First-principles data

Within SevenNet-l3i5 (machine-learned potential), GaBiO4 [Cmmm] is found to have a polycrystalline shear modulus in the Voigt-Reuss-Hill approximation of 62.15 GPa, an E_Hill of 162.3 GPa, a ν_VRH of 0.306, a vL (polycrystal) of 5.385 km/s, a polycrystalline shear wave velocity of 2.849 km/s and a ΘD (elastic) of 409.8 K.
Within GW (G0W0 from r²SCAN), K2NiF4-type Ba2ZrO4 is found to have a calculated band gap Eg of 4.83 eV.